According to DFT-PBE, a (110) thin film of ordered Sc₀.₅In₀.₅N (about 9 Å thick ({100} on the underlying cubic axes)) (remark: doubtful: the gap is so narrow that the bands may be crossed or inverted) has a calculated smallest direct gap of 0.667 eV.
According to DFT-PBEsol, SnTiO₄ (space group P312) has an energy of formation of -2.18 eV/atom.